Simulation summary

(21-34) AlY3O6 surface (R-3, #148), outermost layer Y2O3, subsurface YO3, from the bulk band edges by HSE06 → electron affinity -0.28 eV
MgSiAsP (Cc), O on P's site by r2SCAN with HSE06 band edges → emission width at 300 K (hole capture at charge 0) 0.37 eV
(010) Pt2MoSi3 surface (Pmc2_1, #26), outermost layer Pt, subsurface Si by r2SCAN → outer atoms move out from slab middle (Pt) -0.25 Å
GaCdCuS3 (Cm, #8), In(Cd), under the most favorable growth conditions for the defect by r2SCAN with HSE06 band edges → formation energy with Fermi level in mid gap 0.12 eV